| formula | system | theory | remark | result |
|---|---|---|---|---|
| polar Pca2₁ Hf0.5Zr0.5O2 with anion-site N at 3.12% and charge-compensating O vacancies at 1.56% of the O sites | Hf16Zr16O61N2 SQS supercell, one configuration, matched to the polar phase's (001) plane at -2% biaxial strain, own lowest-energy orientation | PBEsol | not checked against measurements | calculated band gap (counting any defect levels) 3.36 eV |
| gaseous Te(SiMe3)Cl | name: chloro(trimethylsilyl)tellurium | binary-encounter-Bethe (BEB) theory on G0W0 levels//ωB97X-D3(BJ) | not checked against measurements | total electron-impact ionization cross section at 10 eV 0.702 Å²; total electron-impact ionization cross section at 12 eV 1.85 Å²; total electron-impact ionization cross section at 15 eV 4.77 Å²; total electron-impact ionization cross section at 20 eV 10.3 Å²; total electron-impact ionization cross section at 30 eV 17.3 Å²; total electron-impact ionization cross section at 50 eV 22.0 Å² |